Calculated properties

Crystal; Space group; Case; Method; Remark; Result
P atom inserted into amorphous Ru₅₀Ti₅₀; -; optimized from starting points in the largest free-volume pockets, avg. over sites; r2SCAN; a learned potential made the glass; "Bader charge of P (at the easiest hop's saddle) -1.11 e; Bader volume of P (at the easiest hop's saddle) 16.9 Å³; magnetic moment of P (at the easiest hop's saddle) 0 μB; distance from P to its nearest atom (at the easiest hop's saddle) 2.28 Å"
HfN; Fm3̄m, No. 225; Pᵢ center, most stable site: P substituting for N with the N atom pushed out, P with 1 N neighbours, N atoms relaxed off their lattice sites; r2SCAN; -; "Bader charge of P -0.90 e; Bader volume of P 14.9 Å³"
TaC; Fm-3m; P migration by the interstitial mechanism, at rest P takes a site of C and pushes that atom out, at the highest saddle for diffusion in three dimensions, P next to 2 C; r2SCAN; -; "Bader charge of P 0.30 e; Bader volume of P 10.2 Å³"
Pd; Fm3̄m, No. 225; phosphorus hopping between interstitial positions, at the highest-energy saddle point for 3D diffusion, P coordinated by 6 Pd; r2SCAN; run without spin, though r2SCAN would give the crystal moments; "Bader charge of P 0.69 e; Bader volume of P 9.7 Å³"